At the RPBE + harmonic transition-state theory on rescaled r2SCAN geometries and vibrations level, He_i diffusion in TaN [#187] (slowest axis, ∥ (001) plane) (remark: not checked against measurements; most of the impurity would be trapped at vacancies, so a measured diffusivity would be lower) shows a log10 diffusivity (m²/s, T = 100 °C) of -38.3, a log10 diffusivity (m²/s, T = 400 °C) of -23.6, a log10 diffusivity (m²/s, T = 800 °C) of -16.8, an apparent activation energy of the diffusion coefficient at 400 °C of 2.44 eV and a base-10 logarithm of the Arrhenius prefactor for diffusion in m²/s at 400 °C of -5.3.

At the r2SCAN + harmonic transition-state theory level, C_i diffusion in Ta [#229] (remark: this method missed its lab check on diffusivities) shows a log10 diffusivity (m²/s, T = 100 °C) of -27.4, a log10 diffusivity (m²/s, T = 400 °C) of -18.1, a log10 diffusivity (m²/s, T = 800 °C) of -13.8, an apparent activation energy of the diffusion coefficient at 400 °C of 1.54 eV and a base-10 logarithm of the Arrhenius prefactor for diffusion in m²/s at 400 °C of -6.5.

According to RPBE + harmonic transition-state theory on rescaled r2SCAN geometries and vibrations, H_i diffusion in MoC [#187] (direction of most rapid transport [001], excluding tunnelling effects) (remark: not checked against measurements; the barrier along one axis is at rougher settings; one hop wasn't confirmed by a DFT saddle, so a barrier may be higher) has a log10 diffusivity (m²/s, T = 100 °C) of -10.2, a log10 diffusivity (m²/s, T = 400 °C) of -8.2, a log10 diffusivity (m²/s, T = 800 °C) of -7.2, an apparent activation energy of the diffusion coefficient at 400 °C of 0.34 eV and a base-10 logarithm of the Arrhenius prefactor for diffusion in m²/s at 400 °C of -5.7.

According to RPBE + harmonic transition-state theory on rescaled r2SCAN geometries and vibrations, a single O atom inserted into amorphous WSi2 (without quantum tunnelling, averaged across cells) (remark: not checked against measurements; the glass itself settled at a site, which makes this unsure; for H in metallic glasses such barriers are mostly above the measured ones; a learned potential made the glass; may be off by several orders of magnitude) has a log₁₀[D(25 °C)/(m²/s)] of -44.6, a log₁₀[D(100 °C)/(m²/s)] of -37.0 and a log₁₀[D(400 °C)/(m²/s)] of -23.5.

According to r2SCAN + harmonic transition-state theory, F_i diffusion in Pt [#225] (remark: not checked against measurements; run without spin, though r2SCAN would give the crystal moments; most of the impurity would be trapped at vacancies, so a measured diffusivity would be lower) has a log10 diffusivity (m²/s, T = 100 °C) of -15.7, a log10 diffusivity (m²/s, T = 400 °C) of -11.5, a log10 diffusivity (m²/s, T = 800 °C) of -9.5, an apparent activation energy of the diffusion coefficient at 400 °C of 0.70 eV and a base-10 logarithm of the Arrhenius prefactor for diffusion in m²/s at 400 °C of -6.3.

At the r2SCAN + harmonic transition-state theory level, Cl_i diffusion in Rh [#225] (remark: not checked against measurements; the small cell strains the interstitial, raising its energy; the small cell strains the saddle, raising its energy; most of the impurity would be trapped at vacancies, so a measured diffusivity would be lower) shows a log10 diffusivity (m²/s, T = 100 °C) of -24.0, a log10 diffusivity (m²/s, T = 400 °C) of -16.1, a log10 diffusivity (m²/s, T = 800 °C) of -12.4, an apparent activation energy of the diffusion coefficient at 400 °C of 1.31 eV and a base-10 logarithm of the Arrhenius prefactor for diffusion in m²/s at 400 °C of -6.2.

At the r2SCAN+rVV10 + harmonic transition-state theory on rescaled r2SCAN geometries and vibrations level, B migration by the interstitial mechanism in CuAl2 [I4/mcm] (in the slowest direction, within the (001) plane) (remark: not checked against measurements) shows a log10 diffusivity (m²/s, T = 100 °C) of -30.3, a log10 diffusivity (m²/s, T = 400 °C) of -19.6, a log10 diffusivity (m²/s, T = 800 °C) of -14.7, an apparent activation energy of the diffusion coefficient at 400 °C of 1.77 eV and a base-10 logarithm of the Arrhenius prefactor for diffusion in m²/s at 400 °C of -6.4.

At the r2SCAN + harmonic transition-state theory level, O_i diffusion in Ta2N [#162] (transport along [001], the axis of lowest mobility) (remark: not checked against measurements) shows a log10 diffusivity (m²/s, T = 100 °C) of -33.5, a log10 diffusivity (m²/s, T = 400 °C) of -21.3, a log10 diffusivity (m²/s, T = 800 °C) of -15.7, an apparent activation energy of the diffusion coefficient at 400 °C of 2.01 eV and a base-10 logarithm of the Arrhenius prefactor for diffusion in m²/s at 400 °C of -6.3.

At the PBEsol + harmonic transition-state theory on rescaled r2SCAN geometries and vibrations level, H_i diffusion in IrSi [#62] (direction of most rapid transport [010], excluding tunnelling effects) (remark: not checked against measurements) shows a log10 diffusivity (m²/s, T = 100 °C) of -12.9, a log10 diffusivity (m²/s, T = 400 °C) of -10.0, a log10 diffusivity (m²/s, T = 800 °C) of -8.7, an apparent activation energy of the diffusion coefficient at 400 °C of 0.47 eV and a base-10 logarithm of the Arrhenius prefactor for diffusion in m²/s at 400 °C of -6.5.

According to RPBE + harmonic transition-state theory on rescaled r2SCAN geometries and vibrations, H migration by the interstitial mechanism in TiSi [Pnma] (no tunneling, in the slowest direction, along [001]) (remark: not checked against measurements) has a log10 diffusivity (m²/s, T = 100 °C) of -17.0, a log10 diffusivity (m²/s, T = 400 °C) of -12.1, a log10 diffusivity (m²/s, T = 800 °C) of -9.8, an apparent activation energy of the diffusion coefficient at 400 °C of 0.81 eV and a base-10 logarithm of the Arrhenius prefactor for diffusion in m²/s at 400 °C of -6.0.

According to r2SCAN+rVV10 + harmonic transition-state theory on rescaled r2SCAN geometries and vibrations, N_i diffusion in NiSi [#62] (along [100], the fastest diffusion direction) (remark: not checked against measurements; one hop wasn't confirmed by a DFT saddle, so a barrier may be higher; reaching this path from the most stable site may cost more) has a log10 diffusivity (m²/s, T = 100 °C) of -18.6, a log10 diffusivity (m²/s, T = 400 °C) of -13.3, a log10 diffusivity (m²/s, T = 800 °C) of -10.9, an apparent activation energy of the diffusion coefficient at 400 °C of 0.88 eV and a base-10 logarithm of the Arrhenius prefactor for diffusion in m²/s at 400 °C of -6.8.

At the r2SCAN+rVV10 + harmonic transition-state theory on rescaled r2SCAN geometries and vibrations level, S_i diffusion in AlTi [#123] (along [001], the fastest diffusion direction) (remark: not checked against measurements; run without spin, though r2SCAN would give the crystal moments; most of the impurity would be trapped at vacancies, so a measured diffusivity would be lower) shows a log10 diffusivity (m²/s, T = 100 °C) of -32.2, a log10 diffusivity (m²/s, T = 400 °C) of -20.2, a log10 diffusivity (m²/s, T = 800 °C) of -14.7, an apparent activation energy of the diffusion coefficient at 400 °C of 2.00 eV and a base-10 logarithm of the Arrhenius prefactor for diffusion in m²/s at 400 °C of -5.3.

At the r2SCAN + harmonic transition-state theory level, N_i diffusion in AlNi [#221] (remark: not checked against measurements) shows a log10 diffusivity (m²/s, T = 100 °C) of -13.2, a log10 diffusivity (m²/s, T = 400 °C) of -10.3, a log10 diffusivity (m²/s, T = 800 °C) of -9.0, an apparent activation energy of the diffusion coefficient at 400 °C of 0.47 eV and a base-10 logarithm of the Arrhenius prefactor for diffusion in m²/s at 400 °C of -6.8.

At the r2SCAN+rVV10 + harmonic transition-state theory on rescaled r2SCAN geometries and vibrations level, B_i diffusion in Ru [#194] (along [001], the fastest diffusion direction) (remark: the same calculation in r2SCAN missed its lab check on diffusivities) shows a log10 diffusivity (m²/s, T = 100 °C) of -30.0, a log10 diffusivity (m²/s, T = 400 °C) of -19.4, a log10 diffusivity (m²/s, T = 800 °C) of -14.4, an apparent activation energy of the diffusion coefficient at 400 °C of 1.76 eV and a base-10 logarithm of the Arrhenius prefactor for diffusion in m²/s at 400 °C of -6.2.

According to RPBE + harmonic transition-state theory on rescaled r2SCAN geometries and vibrations, a single N atom inserted into amorphous WSi2 (without quantum tunnelling, averaged across cells) (remark: not checked against measurements; for H in metallic glasses such barriers are mostly above the measured ones; a learned potential made the glass; may be off by several orders of magnitude) has a log₁₀[D(25 °C)/(m²/s)] of -39.2, a log₁₀[D(100 °C)/(m²/s)] of -32.6 and a log₁₀[D(400 °C)/(m²/s)] of -21.1.

At the PBEsol + harmonic transition-state theory on rescaled r2SCAN geometries and vibrations level, C_i diffusion in Al3Ti [#139] (approximately isotropic, value for the fastest direction) (remark: not checked against measurements) shows a log10 diffusivity (m²/s, T = 100 °C) of -34.1, a log10 diffusivity (m²/s, T = 400 °C) of -21.4, a log10 diffusivity (m²/s, T = 800 °C) of -15.4, an apparent activation energy of the diffusion coefficient at 400 °C of 2.11 eV and a base-10 logarithm of the Arrhenius prefactor for diffusion in m²/s at 400 °C of -5.6.